First-principles data

## Rb2CaSn2Se4 (C2/m), (010) surface, 8.3 Å film
r2SCAN meta-GGA results
surface energy σ: 0.31 J/m2

## BaFeO6I (P312), (11-20) surface, 5.2 Å film
r2SCAN+rVV10 results
remark: not the ground state
surface energy σ: 0.85 J/m2

## (110) monoclinic BaSr4Ca8 surface (C2/m), 15.5 Å thick film
MACE-MPA-0 (machine-learned potential) results
surface energy σ: 0.41 J/m2

## K2BC3N3 (Fdd2), (010) surface, 13.3 Å film
HSE06 hybrid DFT results
surface energy σ: 0.18 J/m2